DFT results

one Au atom on defect-free freestanding single-layer 1H-WSe₂, at its final position after adsorption | r2SCAN+rVV10 | Bader charge on the Au atom -0.10 e | local magnetic moment on the Au atom from Hirshfeld partitioning 0.57 μB | total magnetization 1 μB | r_min(Au–Se) 2.82 Å